First-principles data

A surface As atom (bonded to 3 Ga, and to F of the adsorbate; 0.4 Å below the adsorbate-free surface's top heavy atom) beside reacted F2 (split into F (on As) and F (on Ga)) on bare GaAs(110) surface (θ = 0.74 nm⁻²) was studied in r2SCAN on r2SCAN+rVV10 geometries (remark: other products may be lower), where its Bader charge on As in the ground state equals 0.14 e and its As Bader charge (core-hole state, incl. hole charge) equals 0.09 e.